First-principles data

transformation of H3PO4 + SiH(SiH3)3 into Si(SiH3)3(OP(O)(OH)2) + H2 with H2O as the solvent, un-ionized molecules at 1 M in pure water, without explicit solvation; DLPNO-CCSD(T)/CBS//B3LYP-D4 plus ωB97M-V/SMD solvation (remark: checked against only a few measurements); ΔG at 25 °C -32.8 kJ/mol